Computed values

## monoclinic AuCuS<sub>4</sub> (P2<sub>1</sub>/m)
r2SCAN results
effective mass of electrons along the crystallographic c axis: 0.33 m0
conduction-band effective mass along the bc-plane normal: 1.2 m0
m<sub>e</sub>* along b: 2.6 m0

## B4Ir4Sm (#86)
r2SCAN results
elastic stiffness constant C<sub>11</sub>: 328 GPa
elastic stiffness constant C<sub>12</sub>: 198 GPa
elastic stiffness constant C<sub>13</sub>: 195 GPa
elastic stiffness constant C<sub>33</sub>: 421 GPa
elastic stiffness constant C<sub>44</sub>: 86.6 GPa
elastic stiffness constant C<sub>66</sub>: 90.8 GPa

## tetragonal Bi<sub>3</sub>Pt<sub>4</sub>CaBa<sub>2</sub> (P-4m2)
r2SCAN+rVV10 results
D(E<sub>F</sub>) with spin-orbit interaction: 0.46 per eV per atom

## triclinic C<sub>13</sub>H<sub>15</sub>ClINO<sub>2</sub> (P-1)
r2SCAN+rVV10 results
enthalpy of formation: -0.23 eV atom⁻¹

## orthorhombic SiO<sub>2</sub> (silicon dioxide) (P2<sub>1</sub>2<sub>1</sub>2<sub>1</sub>)
r2SCAN results
effective mass of electrons along the crystallographic c axis: 0.54 m0
electron effective mass m<sub>e</sub>* along the a direction: 0.56 m0
m<sub>e</sub>* along b: 0.56 m0
experiment: SiO2 (amorphous): electron mass 0.5 m_e (film, tunnelling effective mass, thermally grown thin oxide, Fowler-Nordheim tunnelling)

## hexagonal Ti<sub>4</sub>C<sub>2</sub>SeS (P-6m2)
r2SCAN results
enthalpy of formation: -1.32 eV atom⁻¹

## orthorhombic PuPb<sub>2</sub>RbCl<sub>8</sub> (Pmmm)
HSE06 results
computed band-gap energy: 3.46 eV

## monoclinic Sn<sub>4</sub>SiTe<sub>6</sub> (Cc)
r2SCAN+rVV10 shifted to the HSE06 gap results
refractive index n along [100] at λ = 589 nm: 3.73
refractive index at 589 nm normal to the ab plane: 4.14
refractive index at 589 nm for light polarized along b: 4.09